At the PBEsol ΔSCF on r2SCAN geometries level, an O atom (bonded to 3 W at 2.08 to 2.29 Å and 1 Zr at 2.22 Å; 1.4 Å from the defect's centre; 0.3 Å outside the electrode's outer plane that the polarization points towards) at a W vacancy (in the electrode's outer plane that the polarization points towards) in a stack of W(001)/o-Hf₀.₅Zr₀.₅O₂/W(001) capacitor with an excess of 6.0 O/nm² (remark: atoms' shifts narrowly missed their lab check; one small model of the interface; the stack has a lower, rebuilt form; includes a wider rearrangement of the stack; atoms move off their sites; the oxide's binding energies are probably too high) shows an O 1s XPS peak position in binding energy (E_F = 0, calibrated to one measured peak) of 530.65 eV.
According to RPBE//r2SCAN+rVV10, the etch step (*O)2SiF2 + HF(g) + H2O(g) → (*O)SiF3 + *OH + H2O(g) (HF breaking the Si-O back bond, with H2O as the proton's relay; once the site has reacted with 1 HF) on amorphous SiO₂ with an areal fluorine density of 4.1 atoms/nm² (Si site, starting coordination 2 F (1.56, 1.57 Å) + 2 O (1.60, 1.60 Å), rupture of the 1.60 Å bond, lateral cell area 1.45 nm²) (remark: r2SCAN+rVV10 missed its lab check on barriers; a barrierless path may exist; a higher saddle may lie on the way; one patch of a glass that a learned potential made; one site of one small amorphous model; the saddle covers only a later part of the step; the surface is metastable, as it has a lower form) has an intrinsic activation barrier (referenced to the adsorbed reactants) of 0.56 eV, an E(TS) − E(separated reactants) of 0.34 eV and a max(E_later − E_earlier) over all pairs of states on the reaction pathway, desorption included of 0.56 eV.